Calculated properties

Calculations on Al2 Co1 Fe1 (I4/mmm, no. 139) with r2SCAN yield a shear modulus of elasticity of 111 GPa, a tensile modulus of 269 GPa, a Poisson's ratio of 0.22, a ρ of 5.88 g/cm³, a K of 156 GPa and a Ranganathan–Ostoja-Starzewski anisotropy index of 0.38.
With r2SCAN, we obtain for O6 Rb2 U1 Zr1 (Fm3̄m, no. 225) an average volume per atom of 15.1 Å3/atom.
With r2SCAN, we obtain for Al1 Ir1 Pd1 Ti1 (F4̄3m, no. 216) an average volume per atom of 14.6 Å3/atom.
Calculations on Mn1 O4 Zr1 (P2/c, no. 13) with HSE06 yield a calculated direct gap Eg^dir of 3.33 eV.
With r2SCAN+rVV10, we obtain for Ba2 Bi2 Ca2 S1 (I4/mmm, no. 139) an effective mass of electrons of 0.25 m₀.
With r2SCAN, we obtain for BaCu6As4 (I4/mmm) a mean Bader charge on barium atoms of 1.34 e, a mean Bader charge on copper atoms of 0.24 e and a mean Bader charge on arsenic atoms of -0.70 e.
With r2SCAN+SOC, we obtain for C₁₉H₁₄O₃ (P1̄, no. 2) a hole-band spin splitting of 0.00 meV, a coefficient α of the SOC-induced valence-band spin splitting of 0.00 eV Å, a spin splitting of the conduction band of 0.00 meV and a spin-splitting strength α in the conduction band of 0.00 eV Å.
With r2SCAN, we obtain for La3IrPt (C2/m) (remark: metallic, and in good metals electrons carry most of the heat) a Pugh's ductility index (B/G) of 3.15, a longitudinal wave velocity of 3.04 km/s, a transverse sound velocity of 1.44 km/s, an average sound speed v_avg of 1.62 km/s, a Debye temperature of 153 K and a κph,min of 0.33 W m⁻¹ K⁻¹.
With r2SCAN, we obtain for Al6 Ni1 Ru5 (Immm, no. 71) a Fermi-level density of states of 0.65 per eV per atom.
With r2SCAN+U, we obtain for Ba2 Co1 F6 (Cmce, no. 64) a magnitude of CQ(Co) of 94.4 MHz and a highest nuclear quadrupole resonance frequency of cobalt of 18.5 MHz.
Calculations on La2PdGe (P21/m) with r2SCAN yield a ΔEf of -0.89 eV atom⁻¹.
Calculations on Y2Ni2Ag (P4/mbm) with r2SCAN (remark: metallic, and in good metals electrons carry most of the heat) yield a Pugh's ductility index (B/G) of 2.77, a longitudinal wave velocity of 4.29 km/s, a transverse sound velocity of 2.12 km/s, an average sound speed v_avg of 2.38 km/s, a Debye temperature of 264 K and a κph,min of 0.66 W m⁻¹ K⁻¹.
With r2SCAN+U, we obtain for CuCoGaO4 (Imma) a bulk modulus K of 191 GPa.
Calculations on Fe7 Ga2 La3 (R3̄m, no. 166) with r2SCAN yield a La 5d partial density of states at the Fermi level per eV per La atom of 0.48, a La 4f partial density of states at the Fermi level per eV per La atom of 0.072, a Fe 3d partial density of states at the Fermi level per eV per Fe atom of 0.58, a Ga 4s partial density of states at the Fermi level per eV per Ga atom of 0.025 and a Ga 4p partial density of states at the Fermi level per eV per Ga atom of 0.19.
Calculations on La3 Ni2 Y1 (C2/m, no. 12) with r2SCAN yield a minimum Ni–Ni interatomic distance of 2.60 Å, a closest La–Ni contact distance of 2.76 Å and a closest Y–Ni contact distance of 2.81 Å.
With r2SCAN, we obtain for Ag2 F7 Hg2 Rb1 (Immm, no. 71) a mean Bader charge on rubidium atoms of 0.92 e, a mean Bader charge on silver atoms of 0.77 e, a mean Bader charge on mercury atoms of 1.31 e and a mean Bader charge on fluorine atoms of -0.72 e.
Calculations on Cl6 In1 Pb1 Rb1 (P3̄1c, no. 163) with r2SCAN+rVV10 yield an In 5s-band center vs. VBM (occupied states) of -6.21 eV, an In 5p PDOS per atom integrated over occupied states of 1.4, a Cl 3p PDOS per atom integrated over occupied states of 5.5 and a Cl 3p-band center vs. VBM (occupied states) of -1.55 eV.
With r2SCAN, we obtain for AgSc2S4 (Fd-3m) a closest Ag–S contact distance of 2.49 Å and a closest Sc–S contact distance of 2.57 Å.
With r2SCAN+rVV10, we obtain for C₁₅H₁₀Br₄N₂ (P1̄, no. 2) a mean Bader charge on carbon atoms of 0.02 e, a mean Bader charge on hydrogen atoms of 0.05 e, a mean Bader charge on nitrogen atoms of -0.28 e and a mean Bader charge on bromine atoms of -0.07 e.
With r2SCAN+U+rVV10 shifted to the HSE06 gap, we obtain for Cl4 K1 V1 (I4₁/amd, no. 141) an ordinary-ray index of refraction at a wavelength of 589 nm of 1.65 and a c-axis refractive index at 589 nm of 1.69.
With HSE06, we obtain for Ca1 Cl1 F2 H1 (P2₁/m, no. 11) a calculated band gap of 7.25 eV.
Calculations on Al4 Ga3 Sr1 (P4/mmm, no. 123) with r2SCAN yield an ε2 at 0.5 eV excluding the intraband (Drude) term of 33, an ε2 at 0.75 eV excluding the intraband (Drude) term of 22, an ε2 at 1 eV excluding the intraband (Drude) term of 28, an ε2 at 1.25 eV excluding the intraband (Drude) term of 41, an ε2 at 1.5 eV excluding the intraband (Drude) term of 38 and an ε2 at 2 eV excluding the intraband (Drude) term of 29.
Calculations on O6 Rb3 Ru2 (R3, no. 146) with r2SCAN yield a mean Bader charge on rubidium atoms of 0.87 e, a mean Bader charge on ruthenium atoms of 1.83 e and a mean Bader charge on oxygen atoms of -1.04 e.
With r2SCAN, we obtain for B1 Sb1 Sc3 (Pm3̄m, no. 221) a wavelength of the reflectance dip of 480 nm and a reflectance at the dip minimum of 39 %.